| compound | space group | system | theory | remark | result |
|---|---|---|---|---|---|
| Zr$_{3}$O$_{2}$(10-11) | R-3c | t$_{film}$ = 13.8 Å | MS-PBEl | - | density of states within about 0.2 eV of the Fermi energy 0.453 states/eV per atom |
| MnB | Cmcm | (001) surface, 13.2 Å film | LDA | - | density of states within about 0.2 eV of the Fermi energy 0.421 states/eV per atom; spin polarization P close to the Fermi level 5.68 %; max. atomic spin moment m$_{s}$ 3.099 μ_B |
| Fe$_{4}$Pt$_{2}$Pd$_{3}$(100) | C2/m | t$_{film}$ = 8.0 Å | HSE06 | - | total magnetic moment per atom 1.70 μB per atom |
| CaPb$_{3}$Zr$_{4}$O$_{12}$ | P1 | neutral Zr vacancy ($\mathrm{V_{Zr}}$) (site 2 of 4), 40-atom simulation cell, with respect to the elemental phases | HSE06 | - | defect formation enthalpy ΔH$_{f}$ 13.65 eV |
| IrNiRu$_{2}$Cu$_{2}$ | C2/m | - | GGA-PBEsol | - | V/N 12.5 Å³/atom |
| Fe$_{2}$NiTe$_{2}$ | - | Ga replacing Fe ($\mathrm{Ga_{Fe}}$) in a sheet, substitution level 1/8 | LDA | doubtful | E$_{vac}$ − E$_{F}$ 4.17 eV |
| ScZrRuFe(110) | F-43m | t$_{film}$ = 8.9 Å | HSE03 | - | theoretical bandgap energy 0.00 eV |
| W$_{2}$Mo$_{2}$S$_{3}$Te$_{5}$ | P3m1 | Nb replacing W ($\mathrm{Nb_{W}}$) (next to 6 Te), 25% Nb-doped | BEEF-vdW | doubtful: the moment doesn't fit the electron count, so bands are partly filled on this k-mesh | theoretical energy gap between occupied and unoccupied states 0.000 eV |
| HfPdIn | P-62m | - | GGA-PBEsol | - | V/N 18.6 Å³/atom |
| Ru$_{2}$Co$_{8}$In$_{5}$Ga | I4/mmm | - | PET-OMat-S (machine-learned potential) | - | bulk modulus B$_{0}$ 139 GPa |
| MgLa14Bi | P4/mmm | neutral La vacancy (site 5 of 5), 32-atom cell, from the pure elements | mBEEF | doubtful: it includes the strain energy of another functional's geometry | defect formation enthalpy ΔH$_{f}$ 1.09 eV |
| InAu$_{2}$Sb | Pmmn | - | r²SCAN+rVV10 | - | density of states within about 0.4 eV of the Fermi energy 0.338 states/eV per atom |
| CdSbAsO$_{5}$ | P-1 | - | r²SCAN | - | hole effective mass (harmonic mean over directions) 1.537 m_0; median energy of optical excitations 7.835 eV |
| Sc$_{2}$CuS$_{2}$Te$_{2}$O$_{14}$ | P-1 | - | SevenNet-l3i5 (machine-learned potential) | - | G$_{H}$ 21.91 GPa; Hill-averaged Young's modulus 57.07 GPa; maximum zone-centre vibrational frequency of the computational cell 1098 1/cm; Hill-averaged Poisson ratio 0.302; v$_{L}$ (polycrystal) 4.393 km/s; polycrystalline transverse sound velocity 2.337 km/s |
| TiTaCo$_{4}$Pt$_{2}$ | Pmm2 | neutral Ti antisite on the Ta site ($\mathrm{Ti_{Ta}}$), 32 atoms/cell | r²SCAN | doubtful | mean outward displacement of first-shell atoms from the defect site -0.006 Å; displacement d$_{max}$ of the most displaced host atom 0.023 Å |
| Rb$_{2}$MnF$_{5}$ | P4/mmm | - | HSE06 | not the ground state | V/N 19.6 Å³/atom |
| MgSn$_{3}$Zn$_{4}$O$_{8}$ | Pm | S replacing O ($\mathrm{S_{O}}$) (site 8 of 8), substitution level 1/16 | LDA | - | theoretical widest band gap in the vicinity of the Fermi level 1.423 eV; theoretical energy gap between occupied and unoccupied states 1.423 eV |
| ZrTe3 | P21/m | - | r²SCAN+D3(BJ) | - | density of states within about 0.2 eV of the Fermi energy 0.257 states/eV per atom |
| 9R-barium ruthenate | R-3m | Zn replacing Ru ($\mathrm{Zn_{Ru}}$) (site 2 of 2), substitution level 1/6 | r²SCAN | - | density of states within about 0.4 eV of the Fermi energy 0.591 states/eV per atom |
| La3Sb | Pm-3m | (311) surface, 8.9 Å film | GGA-PBEsol | - | E$_{vac}$ − E$_{F}$ 2.85 eV |
| PtNiCu$_{2}$Al$_{6}$ | P3m1 | Si replacing Al ($\mathrm{Si_{Al}}$) (site 6 of 6), substitution level 1/24 | r²SCAN | - | a-axis lattice constant 4.141 Å; c-axis length 9.868 Å; avg. dopant–NN distance (11 neighbors) 2.725 Å; lattice volume change on a per-atom basis -0.432 % |
| Sc$_{2}$HfIn$_{3}$(101) | P4/mmm | t$_{film}$ = 12.2 Å | GGA-PBEsol | - | surface energy per unit area 1.42 J/m2 |
| Hg$_{4}$Sr$_{3}$ZnO$_{8}$ | R-3m | - | r²SCAN | - | energy relative to the composition-weighted average of HgZnO$_{2}$ and HgSrO$_{2}$ in their R-3m forms 61.06 meV/atom |
| Sc$_{2}$HfIn | P4/mmm | - | GGA-PBEsol | - | V/N 22.0 Å³/atom |